Calculated properties

Ag3Zn (space group Cmce); r2SCAN; K0: 104 GPa
Y5HfRh6 (space group Immm); r2SCAN; K0: 125 GPa
PbOs2O6 (space group P-31m); r2SCAN; K0: 103 GPa
Ca2CeO4 (space group Pbam); r2SCAN; K0: 112 GPa